Simulation summary

When the point defect Si_i^0 in cubic BaSi2 (Si-rich limit, 24-atom supercell) is calculated with PET-OMat-S (machine-learned potential), the formation energy is 1.89 eV.
We ran PET-OMAD-S (machine-learned potential) on a neutral La-on-Ba antisite in Ba3MgLa3Se8 [R-3m] (30-atom cell, from the pure elements) and found that its formation energy is 0.26 eV.
When the point defect Vac_Tl^0 (site 1 of 2) in Tl6SI4 [P4/mnc] (44-atom cell, μi = μi(pure element)) is calculated with PBEsol, the formation energy is 1.50 eV.
We ran PBEsol on the point defect Vac_Pd^0 (site 2 of 4) in MoPd9Ag2 [P4/mmm] (24-atom cell, μi = μi(pure element)) and found that its formation energy is 1.23 eV.
When the point defect Cd_Mg^0 in Mg2CdZn2O5 [R-3m] (40-atom cell, μi = μi(pure element)) is calculated with HSE06 (remark: doubtful: it includes the strain energy of another functional's geometry), the formation energy is 4.30 eV.
When a neutral Te vacancy (site 2 of 6) in HgZnTe2 [P1] (24-atom cell, from the pure elements) is calculated with HSE06, the formation energy is 1.70 eV.
We ran r2SCAN+SOC on the point defect Sr_La^0 (site 3 of 3) in SrLa3Au4 [P4/mmm] (32-atom cell, μi = μi(pure element)) and found that its formation energy is 0.16 eV.
When a neutral Pd-on-Sb antisite in Pd3Sb2S2 [I213] (28-atom cell, from the pure elements) is calculated with PBEsol (remark: doubtful: this method may have relaxed the cell to another structure than the given one), the formation energy is 1.06 eV.